1. ordered Zr0.2Ti0.8N (C2/m): PET-MAD-S 1.6 (machine-learned potential) (remark: without LO-TO splitting) top zone-centre optical mode 574 cm⁻¹